Calculated properties

According to PET-MAD-S 1.6 (machine-learned potential), the (11-20) surface plane of AuAg [R-3m] (7.2 Å thick film) has a surface energy of 1.1 J/m2. According to GGA-PBE, the (10-10) surface plane of Nb2C [P-3m1] (10.9 Å thick film) has a surface energy of 3.0 J/m2. According to GGA-PBEsol, the (0 0 1) surface plane of Nb5Te4 [I4/m] (7.3 Å thick film) has a surface energy of 1.2 J/m2. At the MACE-MPA-0 (machine-learned potential) level, the (0 1 0) surface plane of ZrTi2FeNi2 [P2_1/m] (6.2 Å thick film) (remark: doubtful) shows a surface energy of 1.9 J/m2. According to r2SCAN+SOC, the (0 1 0) surface plane of TiTaSi4 [Amm2] (7.1 Å thick film) (remark: doubtful: it includes the strain energy of another functional's geometry) has a surface energy of 1.9 J/m2. According to GGA-PBE, the (1 1 0) surface plane of Sn7S2Se5 [C2/m] (8.1 Å thick film) (remark: doubtful: it includes the strain energy of another functional's geometry) has a surface energy of 0.2 J/m2. At the GGA-PBE level, the (10-10) surface of CaNi2Si [P63/mmc] (10.3 Å film) (remark: doubtful: it includes the strain energy of another functional's geometry) shows a surface energy of 1.6 J/m2. At the WC level, the (1 1 0) surface plane of B1 ZnO (15.1 Å thick film) (remark: doubtful: it includes the strain energy of another functional's geometry) shows a surface energy of 1.6 J/m2.